Simulation summary

Compound  Space group  System  Functional  Computed electronic band gap [eV]
C5H7N11O6  No. 2  at 2 GPa  PBEsol+D3  1.64